{"formula": "Ni3Si", "sg": "I4/mmm", "xc": "r2SCAN meta-GGA", "net spin moment [μB per atom]": 0.14}
{"formula": "NaAuUSe3", "sg": "Cmcm", "xc": "r²SCAN+rVV10 shifted to the HSE06 gap", "n_a(589 nm)": 3.22, "b-axis refractive index at 589 nm": 2.74, "real part of the refractive index for E ∥ c at 589 nm": 3.13}
{"formula": "NiCoCl4", "sg": "P2/m", "xc": "r²SCAN+U+rVV10", "average partial charge on nickel by Bader partitioning [e]": 1.17, "average partial charge on cobalt by Bader partitioning [e]": 1.26, "average partial charge on chlorine by Bader partitioning [e]": -0.61}
{"formula": "Sr3CrNb2O9", "sg": "P-3m1", "xc": "r²SCAN+U", "minimum chromium–oxygen bond distance d_min [Å]": 1.97, "minimum niobium–oxygen bond distance d_min [Å]": 1.97, "minimum strontium–oxygen bond distance d_min [Å]": 2.78}
{"formula": "Pa2O2Se2S", "sg": "R-3m", "xc": "r²SCAN+rVV10", "V_zz at the S nucleus [×10²¹ V/m²]": 3.62, "electric field gradient asymmetry η at the sulfur nucleus": 0.00, "size of the S NMR quadrupolar coupling C_Q [MHz]": 6.07, "highest zero-field quadrupole resonance frequency of the S nuclei [MHz]": 3.04}
{"formula": "Sc3SiC", "sg": "P4/mbm", "xc": "r2SCAN meta-GGA", "heat of formation [eV atom⁻¹]": -0.78}
{"formula": "La3Ga4Cl", "sg": "I4/mcm", "xc": "r2SCAN meta-GGA", "number of 5d electrons per lanthanum atom in filled states": 2.0, "DOS-weighted average of E − E_F over occupied La 5d states [eV]": -2.45, "number of 4f electrons per lanthanum atom in filled states": 0.2, "DOS-weighted average of E − E_F over occupied La 4f states [eV]": -1.73, "number of 4s electrons per gallium atom in filled states": 1.1, "DOS-weighted average of E − E_F over occupied Ga 4s states [eV]": -6.20}
{"formula": "Sc4AgGa2Al", "sg": "R-3m", "xc": "r2SCAN meta-GGA", "remark": "metallic, and in good metals electrons carry most of the heat", "B/G ratio": 2.39, "longitudinal sound velocity [km s⁻¹]": 5.19, "shear sound velocity [km s⁻¹]": 2.69, "average speed of sound [km s⁻¹]": 3.01, "Debye temperature [K]": 335, "lower limit of lattice thermal conductivity [W/m-K]": 0.82}
{"formula": "CaBiRhO6", "sg": "P-31c", "xc": "r2SCAN meta-GGA", "magnitude of m_s(Rh) with SOC [μ_B]": 0.86}
{"formula": "Zr2Ni12P7", "sg": "P-6", "xc": "r2SCAN meta-GGA", "bare Drude plasma energy [eV]": 1.61, "lowest of the three principal unscreened plasma energies [eV]": 1.33, "energy of the lowest plasmon mode [eV]": 21.26, "solar absorptance α_s (opaque) [%]": 46, "visible light transmittance of a 10 nm film [%]": 31, "width of the hyperbolic region [eV]": 0.00}
{"formula": "V6Si5", "sg": "Ibam", "xc": "r2SCAN meta-GGA", "maximum ρλ over the transport axes [×10⁻¹⁶ Ω m²]": 30.9, "degree of spin polarization of the current [%]": -1}
{"formula": "Hf4Mn3Ir", "sg": "Pmmm", "xc": "r2SCAN meta-GGA", "fractional change in magnetic moment per fractional change in volume": 1.53, "K [GPa]": 107}
{"formula": "NpHCl5", "sg": "C2/c", "xc": "r²SCAN+rVV10", "effective mass of electrons in the [101] direction [m_e]": 3.7}
{"formula": "SrCo2(AsO4)2", "sg": "P-1", "xc": "r²SCAN+U", "V_zz at the Sr nucleus [×10²¹ V/m²]": -7.27, "electric field gradient asymmetry η at the strontium nucleus": 0.97, "size of the Sr NMR quadrupolar coupling C_Q [MHz]": 53.6, "highest zero-field quadrupole resonance frequency of the Sr nuclei [MHz]": 8.22}
{"formula": "YbFe4Sb12", "sg": "Im-3", "xc": "r2SCAN meta-GGA", "mean Yb Bader volume [Å3]": 18.0, "mean Fe Bader volume [Å3]": 13.4, "mean Sb Bader volume [Å3]": 26.3}
{"formula": "Cs4CdSb2Cl12", "sg": "R-3m", "xc": "r²SCAN+rVV10 shifted to the HSE06 gap", "direct absorption onset at α = 1 μm⁻¹ [eV]": 3.49, "calculated absorption edge offset above E_g [eV]": 0.24, "direct absorption onset at α = 10 μm⁻¹ [eV]": 3.77, "α_direct at λ = 589 nm [per μm]": 0.00, "maximum theoretical PV efficiency for a 0.5-micrometer-thick absorber (direct absorption only) [%]": 1.4}